Computed values

Cd6Be2Se5Te3 (space group P3m1, no. 156) / GGA-PBEsol / volume per atom: 27.3 Å3/atom
InAl2PSb2 (space group Cm) / MS0 / volume per atom: 28.1 Å3/atom
Mg2LiGaS4 (space group I-42m, no. 121) / PBE0 / volume per atom: 21.4 Å3/atom
Rb2TeF4Br2 (space group I4/mmm, no. 139) / r²SCAN / volume per atom: 27.7 Å3/atom